| compound | symmetry | system | method | remark | result | experiment |
|---|---|---|---|---|---|---|
| TiRhCu | C2/c, #15 | - | HSE06 | - | computed band gap 0.00 eV | - |
| HfTiTa4 | F-43m, #216 | - | LDA | doubtful: it includes the strain energy of another functional's geometry | formation energy 0.22 eV per atom | - |
| WPt2Cu | Pmmm | - | LDA | - | computed band gap 0.00 eV | - |
| zinc-blende InP | F-43m | +2.4% shear strain between [110] and [001] | DD-RSH-CAM | - | computed band gap 1.27 eV | unstrained InP (F-43m): band gap = 1.3 eV (300 K) |
| Ga3AlPAs3 | Pmm2 | -0.75% uniaxial strain along [010] | HSE06 | - | computed smallest direct gap 1.909 eV | - |
| Zr3Ru3Ir3Al2In | Imm2, #44 | - | optB86b-vdW | doubtful: it includes the strain energy of another functional's geometry | energy of mixing from ZrRuIrAl and ZrRuIrIn in the F-43m structure 3.593 meV/atom | - |
| MnNi2CuN | P4/mmm, #123 | - | LDA | not the ground state; doubtful: it includes the strain energy of another functional's geometry | formation energy -0.13 eV per atom | - |
| Pt3ZnGa2 | P4/mmm | - | HSE06 | - | lowest optical phonon at the zone centre (negative if imaginary) 29.22 cm⁻¹ | - |